With r²SCAN, we obtain for cubic CaSr4B3N6 [Im-3m, no. 229] an average Bader charge of Sr of 1.49 e, an average Bader charge of Ca of 1.46 e, an average Bader charge of B of 2.07 e and an average Bader charge of N of -2.27 e. With r²SCAN, we obtain for orthorhombic In2La2Ge [Cmcm, no. 63] an average Bader charge of La of 1.35 e, an average Bader charge of In of -0.65 e and an average Bader charge of Ge of -1.40 e.